First-principles data

- monolayer MoSe2 on Ni(111): r2SCAN+rVV10 unrelaxed interfacial cleavage energy 1.212 J/m², interface distance d 2.289 Å, WF of the contact 5.030 eV, vacuum-level shift ΔE_vac upon sheet adsorption -0.467 eV
- monolayer MoSSe (Se side down) on a WSi2 (110) electrode: r2SCAN+rVV10 unrelaxed interfacial cleavage energy 0.761 J/m², interface distance d 2.857 Å, WF of the contact 4.329 eV, vacuum-level shift ΔE_vac upon sheet adsorption 0.723 eV
- monolayer GaS on a Ti (0001) electrode: r2SCAN+rVV10 (remark: the sheet didn't stay whole) unrelaxed interfacial cleavage energy 6.828 J/m², interface distance d 1.699 Å, WF of the contact 4.543 eV, vacuum-level shift ΔE_vac upon sheet adsorption 0.710 eV
- monolayer HfSe2 on a Cu3Au (111) electrode: r2SCAN+rVV10 unrelaxed interfacial cleavage energy 0.673 J/m², interface distance d 2.619 Å, WF of the contact 5.113 eV, vacuum-level shift ΔE_vac upon sheet adsorption -0.311 eV
- monolayer h-BN on a Re (0001) electrode: r2SCAN+rVV10 unrelaxed interfacial cleavage energy 0.858 J/m², interface distance d 2.741 Å, WF of the contact 5.001 eV, vacuum-level shift ΔE_vac upon sheet adsorption -1.533 eV
- monolayer GeSe on a W (110) electrode: r2SCAN+rVV10 (remark: the sheet didn't stay whole) unrelaxed interfacial cleavage energy 3.865 J/m², interface distance d 2.165 Å, WF of the contact 5.002 eV, vacuum-level shift ΔE_vac upon sheet adsorption -0.405 eV
- monolayer SnS2 on 1T-TaS2: r2SCAN+rVV10 unrelaxed interfacial cleavage energy 0.243 J/m², interface distance d 3.302 Å, WF of the contact 5.189 eV, vacuum-level shift ΔE_vac upon sheet adsorption 0.091 eV
- monolayer WS2 on a Td-WTe2 electrode: r2SCAN+rVV10 unrelaxed interfacial cleavage energy 0.268 J/m², interface distance d 3.453 Å, WF of the contact 4.607 eV, vacuum-level shift ΔE_vac upon sheet adsorption 0.079 eV
- monolayer WSe2 on Sb(0001): r2SCAN+rVV10 unrelaxed interfacial cleavage energy 0.258 J/m², interface distance d 3.535 Å, WF of the contact 4.209 eV, vacuum-level shift ΔE_vac upon sheet adsorption -0.090 eV
- monolayer PdSe2 on a ZrC (100) electrode: r2SCAN+rVV10 (remark: the sheet didn't stay whole) unrelaxed interfacial cleavage energy 1.104 J/m², interface distance d 2.622 Å, WF of the contact 3.996 eV, vacuum-level shift ΔE_vac upon sheet adsorption 0.969 eV
- monolayer GeS on a Cu (111) electrode: r2SCAN+rVV10 unrelaxed interfacial cleavage energy 1.081 J/m², interface distance d 2.298 Å, WF of the contact 4.972 eV, vacuum-level shift ΔE_vac upon sheet adsorption -0.590 eV
- monolayer HfSe2 on a V (110) electrode: r2SCAN+rVV10 unrelaxed interfacial cleavage energy 2.039 J/m², interface distance d 2.031 Å, WF of the contact 5.046 eV, vacuum-level shift ΔE_vac upon sheet adsorption -0.366 eV
- monolayer MoTe2 on a Ta (111) electrode: r2SCAN+rVV10 unrelaxed interfacial cleavage energy 1.607 J/m², interface distance d 2.30 Å, WF of the contact 3.907 eV, vacuum-level shift ΔE_vac upon sheet adsorption 0.379 eV
- monolayer WSi2N4 on a W (100) electrode: r2SCAN+rVV10 unrelaxed interfacial cleavage energy 1.035 J/m², interface distance d 2.35 Å, WF of the contact 4.188 eV, vacuum-level shift ΔE_vac upon sheet adsorption -1.028 eV
- monolayer BiOI on a VTe2 electrode: r2SCAN+rVV10 unrelaxed interfacial cleavage energy 0.230 J/m², interface distance d 3.776 Å, WF of the contact 4.818 eV, vacuum-level shift ΔE_vac upon sheet adsorption -0.051 eV
- monolayer InSe on a Pt (111) electrode: r2SCAN+rVV10 unrelaxed interfacial cleavage energy 0.944 J/m², interface distance d 2.431 Å, WF of the contact 5.856 eV, vacuum-level shift ΔE_vac upon sheet adsorption -1.121 eV